DFT results

Crystal, Case, Theory, Result
first transition state in the aqueous cleavage of the Sn-O bond of Sn(CH3)(OH)2-OSn(OH)2CH3 (a cluster model of a tin-oxo resist) by HO2⁻ (keeping its O-O bond), "3 further explicit waters, etchant at 1 mol/L, a path on which the metal first binds the new group; at this point: Sn-O forms", ωB97M-V/SMD//B3LYP-D4, Wiberg bond index (WBI) for the Sn-O bond to the departing group 0.68; IAO partial charge of the central Sn 1.84 e; IAO partial charge of the leaving oxygen atom -1.01 e
first intermediate in the cleavage of the Sn–O bond of the SnO2 cluster model Sn(OH)3-OSn(OH)3 by H2SO4 in aqueous solution, "3 further explicit waters, etchant at 1 mol/L, its parts already together, a path on which the metal first binds the new group; at this point: with the bond whole and a new group other than water on the metal", ωB97M-V/SMD//B3LYP-D4, Wiberg bond index (WBI) for the Sn-O bond to the departing group 0.40; IAO partial charge of the central Sn 1.96 e; IAO partial charge of the leaving oxygen atom -0.85 e
first transition state (TS1) along the pathway by which HF breaks the Sn–O bond of Sn(OH)3-OSn(OH)3 (a cluster representing SnO2) in water, "4 further explicit waters, etchant at 1 mol/L, a path on which the metal first binds the new group; at this point: Sn-F forms and H transfer", ωB97M-V/SMD//B3LYP-D4, Wiberg bond index (WBI) for the Sn-O bond to the departing group 0.39; IAO partial charge of the central Sn 1.98 e; IAO partial charge of the leaving oxygen atom -0.85 e
second intermediate in the aqueous cleavage of the Sn-O bond of Sn(CH3)(OH)2-OSn(OH)2CH3 (a cluster model of a tin-oxo resist) by HF, "3 further explicit waters, etchant at 1 mol/L, a path on which the metal first binds the new group; at this point: with the bond whole and a new group other than water on the metal", ωB97M-V/SMD//B3LYP-D4, Wiberg bond index (WBI) for the Sn-O bond to the departing group 0.35; IAO partial charge of the central Sn 1.90 e; IAO partial charge of the leaving oxygen atom -0.87 e; Wiberg bond index of the newly formed Sn–F bond 0.43
first intermediate in the cleavage of the Sn–O bond of the SnO2 cluster model Sn(OH)3-OSn(OH)3 by H3PO4 in aqueous solution, "3 further explicit waters, etchant at 1 mol/L, a path on which the metal first binds the new group; at this point: with the bond whole and a new group other than water on the metal", ωB97M-V/SMD//B3LYP-D4, Wiberg bond index (WBI) for the Sn-O bond to the departing group 0.36; IAO partial charge of the central Sn 1.97 e; IAO partial charge of the leaving oxygen atom -0.84 e
the second intermediate in the aqueous cleavage of the Sn-O bond of Sn(CH3)(OH)2-OSn(OH)2CH3 (a cluster model of a tin-oxo resist) by HO2⁻ (keeping its O-O bond), "3 further explicit waters, etchant at 1 mol/L, a path on which the metal first binds the new group; at this point: with the bond whole and a new group other than water on the metal", ωB97M-V/SMD//B3LYP-D4, Wiberg bond index (WBI) for the Sn-O bond to the departing group 0.49; IAO partial charge of the central Sn 1.83 e; IAO partial charge of the leaving oxygen atom -0.88 e
second transition state in the aqueous cleavage of the Sn-O bond of Sn(OH)3-OSn(OH)2CH3 (a cluster model of a tin-oxo resist) by HF, "3 further explicit waters, etchant at 1 mol/L, a path on which the metal first binds the new group; at this point: H transfer", ωB97M-V/SMD//B3LYP-D4, Wiberg bond index (WBI) for the Sn-O bond to the departing group 0.48; IAO partial charge of the central Sn 1.96 e; IAO partial charge of the leaving oxygen atom -0.96 e
second activated complex formed as HF acts with H3O⁺ to break the Sn–O bond of Sn(OH)3-OSn(OH)3 (a cluster mimicking SnO2) in aqueous solution, "3 further explicit waters, etchant at 1 mol/L, its parts already together, a path on which the metal first binds the new group; at this point: Sn-O breaks", ωB97M-V/SMD//B3LYP-D4, Wiberg bond index (WBI) for the Sn-O bond to the departing group 0.05; IAO partial charge of the central Sn 2.03 e; IAO partial charge of the leaving oxygen atom -0.92 e
the third transition state in the aqueous cleavage of the Sn-O bond of Sn(CH3)(OH)2-OSn(OH)2CH3 (a cluster model of a tin-oxo resist) by H2PO4⁻, "3 further explicit waters, etchant at 1 mol/L, a path on which the metal first binds the new group; at this point: Sn-O breaks", ωB97M-V/SMD//B3LYP-D4, Wiberg bond index (WBI) for the Sn-O bond to the departing group 0.05; IAO partial charge of the central Sn 1.84 e; IAO partial charge of the leaving oxygen atom -0.93 e